Computed values

Crystal & System & Theory & Remark & Surface energy [J/m²] \\
\hline
trigonal Te & (0001)-oriented surface, 8.0 Å thick film & DFT-LDA & doubtful & 0.81 \\
A-type Sc$_{2}$O$_{3}$ & (0001)-oriented surface, 11.1 Å thick film & DFT (PBE) & doubtful: it includes the strain energy of another functional's geometry & 0.35 \\